Computed values

TiMnPtAl (F-43m), Ta substituting for Ti, 1 in 8 by r²SCAN => substitution energy 1.4 eV
BaPdS2 (Cmcm, No. 63) by MS2 (remark: doubtful: it includes the strain energy of another functional's geometry) => formation energy -1.3 eV per atom
VSnGe (P3_212, No. 153) by PET-OMat-S (machine-learned potential) => formation energy 0.0 eV per atom
Y3Sc2InN6 (C2/m, No. 12), (100) surface, 10.0 Å thick by HSE06 => computed band gap 1.7 eV
TeSe2, two-dimensional (2D) nanosheet by r²SCAN => lattice constant a 3.956 Å, height between the outermost atoms 3.303 Å
trivanadium tetrasulfide (V3S4) (P6_3/m, No. 176), Bi at the vanadium position (Bi_V), substituted fraction x = 1/12 by r²SCAN => lattice constant c 3.313 Å, mean distance from the doped site to its 8 nearest neighbours 2.842 Å, change in volume per atom 8.700 %
Al5N4P (I-4m2, No. 119), neutral vacancy on the Al sublattice (V_Al) (site 3 of 3), 50-site supercell, all Δμ = 0 relative to the elemental phases by r²SCAN => formation energy 5.8 eV
Hf2Zr2V3Fe3W2 (R3m, No. 160) by MACE-MPA-0 (machine-learned potential) => bulk modulus 159 GPa
Y2Pt3CuGa4 (P-4m2, No. 115) by r2SCAN+SOC => density of states within about 0.4 eV of the Fermi level 0.490 states/eV per atom
NiCu2Al2 (R3m, No. 160), In at the Al position (In_Al) (next to 6 Al and 6 Cu), substituted fraction x = 1/14 by r2SCAN-L => density of states within about 0.4 eV of the Fermi level 0.493 states/eV per atom
Sb2Se2Te (R3m, No. 160), As at the Sb position (As_Sb) (next to 3 Se and 3 Te), substituted fraction x = 1/14 by r2SCAN+D3(BJ) => substitution energy 0.4 eV
Sc4Rh2PtGa (R-3m, No. 166), Sn at the Ga position (Sn_Ga), substituted fraction x = 1/4 by GGA-PBEsol => density of states within about 0.4 eV of the Fermi level 0.571 states/eV per atom